Computed values

crystal & system & method & remark & base-10 logarithm of the uptake rate on Ru(0001) relative to SiO2 at 250 °C & base-10 logarithm of the uptake rate on Ru(0001) relative to SiO2 at 400 °C & base-10 logarithm of the uptake rate on Ru(0001) relative to SiO2 at 550 °C \\
\hline
pair of bare Ru(0001) and, as its reference, amorphous SiO2 with 4.1 OH/nm² & initial uptake of TaCl5 after the inhibitor aniline (100 Pa; a full layer wherever it stays), p_precursor = 10 Pa & transition-state theory on r2SCAN+rVV10 (no better than guessing on published processes) & this method missed its lab check on sticking probabilities; first steps on ideal surfaces, not a film's selectivity; one patch of a glass that a learned potential made; the slab has a lower form; this approach missed its lab check on selectivity; uptake on Ru(0001) may be too high & 0.0 & 0.2 & -0.3 \\